Simulation summary

compound & system & theory & remark & Ir 4f7/2 binding energy (referenced to the Fermi level, calibrated to one measured line) [eV] & Ir 4f7/2 chemical shift referenced to the substrate's own Ir 4f7/2 line [eV] \\
\hline
Ir(111)-(2×2) with 0.25 ML of O in fcc sites & surface Ir atom (bonded to 9 Ir, and to As of the adsorbate; 1.2 Å below the adsorbate-free surface's top heavy atom) beside intact adsorbed AsH3, coverage 0.98 × 10¹⁴ cm⁻² & PBEsol ΔSCF on r2SCAN+rVV10 geometries & its lab check passed, but had no case like this & 60.50 & -0.30 \\